DFT results

| Formula | Symmetry | Case | Theory | Result |
|---|---|---|---|---|
| Ni8Mg | #139 | - | DFT (r2SCAN) | density ρ 8.242 g/cc; ⟨dNN⟩ 2.434 Å; cell parameter a 7.510 Å; c-axis length 3.528 Å; average of the 12 shortest interatomic distances from the Mg site 2.543 Å |
| Sn3Si4Ge7 | #160 | R3m configuration, 14% heteroatomic pairs | AM05 | atomic volume 24.8 Å³ per atom |